{"compound": "In₆P₃AsSb₂", "space_group": "No. 6", "system": "Se substitutional on P (site 2 of 3), on 1 of 6 sublattice sites", "method": "SOGGA", "remark": "doubtful", "substitutional energy [eV]": -0.3}
{"compound": "titanium disilicide", "space_group": "No. 153", "system": "Mn substitutional on Ti, on 1 of 9 sublattice sites", "method": "PBEsol", "substitutional energy [eV]": 0.7}
{"compound": "MgHf₂In₃", "space_group": "No. 65", "system": "Li substitutional on Mg, on 1 of 6 sublattice sites", "method": "PET-OMat-S (machine-learned potential)", "substitutional energy [eV]": -0.1}
{"compound": "HfPd₆Al", "space_group": "No. 123", "system": "Ni substitutional on Pd (next to 4 Hf and 8 Pd), on 1 of 24 sublattice sites", "method": "r2SCAN", "substitutional energy [eV]": 0.7}
{"compound": "CuSiO3", "space_group": "Pmma", "system": "B substituting for Cu, 1 in 8", "method": "SevenNet-l3i5+D3(BJ) (machine-learned potential)", "remark": "not the ground state", "substitutional energy [eV]": -1.1}
{"compound": "PdTe2", "space_group": "P-3m1", "system": "Se substituting for Te, 1 in 36", "method": "PBEsol", "substitutional energy [eV]": 0.1}
{"compound": "rutile-type ruthenia", "system": "S substitutional on O, on 1 of 16 sublattice sites", "method": "HSE06", "remark": "doubtful: it includes the strain energy of another functional's geometry", "substitutional energy [eV]": 2.6}
{"compound": "La2BiO2", "space_group": "I4/mmm", "system": "Ti substituting for La, 1 in 10", "method": "PET-MAD-S 1.6 (machine-learned potential)", "substitutional energy [eV]": 2.4}
{"compound": "Bi3Te2S", "space_group": "P-3m1", "system": "Cd substituting for Bi (next to 3 Bi), 1 in 18", "method": "LDA", "remark": "doubtful: it includes the strain energy of another functional's geometry", "substitutional energy [eV]": 0.9}
{"compound": "CdZnSSe", "space_group": "No. 25", "system": "Li substitutional on Zn (site 2 of 3), on 1 of 6 sublattice sites", "method": "PET-OMat-S (machine-learned potential)", "substitutional energy [eV]": 0.0}
{"compound": "Mn₂TiSe₄", "space_group": "No. 1", "system": "Sb substitutional on Se (next to 3 Mn and 1 Ti), on 1 of 20 sublattice sites", "method": "r²SCAN+rVV10", "remark": "doubtful: it includes the strain energy of another functional's geometry", "substitutional energy [eV]": 1.8}
{"compound": "In₅Sn₂Bi₅", "space_group": "No. 12", "system": "Mg substitutional on Bi (12-fold site), on 1 of 15 sublattice sites", "method": "PET-OMAD-S (machine-learned potential)", "substitutional energy [eV]": -0.1}
{"compound": "Cd₃ZnS₄", "space_group": "No. 160", "system": "Li substitutional on Zn, on 1 of 4 sublattice sites", "method": "PET-MAD-S 1.6 (machine-learned potential)", "substitutional energy [eV]": 0.0}
{"compound": "Pd₉Au₂Zn", "space_group": "No. 123", "system": "Cu substitutional on Pd (site 1 of 4), on 1 of 18 sublattice sites", "method": "r2SCAN", "substitutional energy [eV]": -0.1}
{"compound": "Rh₃S₈", "space_group": "No. 148", "system": "P substitutional on S (4-fold site), on 1 of 24 sublattice sites", "method": "HSE06", "remark": "doubtful: it includes the strain energy of another functional's geometry", "substitutional energy [eV]": -1.5}
{"compound": "Hf₃Zr₅N₈", "space_group": "No. 166", "system": "Bi substitutional on Zr (site 3 of 3), on 1 of 10 sublattice sites", "method": "r²SCAN+SOC", "remark": "doubtful: it includes the strain energy of another functional's geometry", "substitutional energy [eV]": 8.1}
{"compound": "strontium indium oxide", "space_group": "No. 227", "system": "N substitutional on O, on 1 of 16 sublattice sites", "method": "MACE-MPA-0 (machine-learned potential)", "substitutional energy [eV]": 4.5}
{"compound": "MgZn5S5Se", "space_group": "P3m1", "system": "Te substituting for Se, 1 in 4", "method": "LDA", "remark": "doubtful: it includes the strain energy of another functional's geometry", "substitutional energy [eV]": 1.0}
{"compound": "Pd₈InGa₂", "space_group": "No. 71", "system": "Ni substitutional on Pd (next to 2 Ga, 2 In and 7 Pd), on 1 of 24 sublattice sites", "method": "r²SCAN+rVV10", "remark": "doubtful: it includes the strain energy of another functional's geometry", "substitutional energy [eV]": 0.8}
{"compound": "Mo₃Al₈", "space_group": "No. 12", "system": "Zn substitutional on Al (site 4 of 4), on 1 of 24 sublattice sites", "method": "HSE06", "substitutional energy [eV]": 0.9}
{"compound": "Sc₅SnBi₄", "space_group": "No. 87", "system": "Pb substitutional on Bi, on 1 of 12 sublattice sites", "method": "LDA", "remark": "doubtful: it includes the strain energy of another functional's geometry", "substitutional energy [eV]": 1.0}
{"compound": "orthorhombic strontium tin oxide", "space_group": "No. 62", "system": "Lu substitutional on Sr, on 1 of 8 sublattice sites", "method": "r²SCAN+D3(BJ)", "remark": "doubtful: it includes the strain energy of another functional's geometry", "substitutional energy [eV]": 0.2}
{"compound": "Ta2WMoS8", "space_group": "P3m1", "system": "Sb substituting for Ta (site 1 of 2), 1 in 6", "method": "HSE06", "remark": "doubtful: it includes the strain energy of another functional's geometry", "substitutional energy [eV]": 5.5}
{"compound": "MgPtAl5", "space_group": "P4/mmm", "system": "Pb substituting for Al (11-fold site), 1 in 20", "method": "HSE06", "remark": "doubtful: it includes the strain energy of another functional's geometry", "substitutional energy [eV]": 1.3}
{"compound": "SnGeTe₃", "system": "Al substitutional on Ge in a sheet, on 1 of 6 sublattice sites", "method": "PBEsol", "substitutional energy [eV]": -0.5}
{"compound": "Tl3SCl", "space_group": "C2/m", "system": "In substituting for Tl (next to 3 S), 1 in 18", "method": "r²SCAN+rVV10+SOC", "substitutional energy [eV]": -0.2}
{"compound": "IrAl₃", "space_group": "No. 62", "system": "In substitutional on Al (site 1 of 2), on 1 of 24 sublattice sites", "method": "MACE-MPA-0 (machine-learned potential)", "substitutional energy [eV]": 0.9}
{"compound": "sodalite-type C4A3", "system": "Cu substitutional on Ca, on 1 of 8 sublattice sites", "method": "r²SCAN+D3(BJ)-ATM", "substitutional energy [eV]": 6.8}
{"compound": "Nb₂Mo₂O₁₁", "space_group": "No. 166", "system": "W substitutional on Mo, on 1 of 4 sublattice sites", "method": "PET-OMAD-S+D3(BJ) (machine-learned potential)", "substitutional energy [eV]": -0.4}
{"compound": "Sr₂Cu₄GeAs₃", "space_group": "No. 21", "system": "Hf substitutional on Sr, on 1 of 6 sublattice sites", "method": "WC", "remark": "doubtful: it includes the strain energy of another functional's geometry", "substitutional energy [eV]": 2.4}
{"compound": "Ti₃Sn", "space_group": "No. 221", "system": "Pb substitutional on Ti, on 1 of 24 sublattice sites", "method": "r2SCAN", "substitutional energy [eV]": 0.8}
{"compound": "Ba₂CuGa₃Ge₄", "space_group": "No. 21", "system": "Zn substitutional on Ga (4-fold site), on 1 of 9 sublattice sites", "method": "SevenNet-0 (machine-learned potential)", "substitutional energy [eV]": 0.0}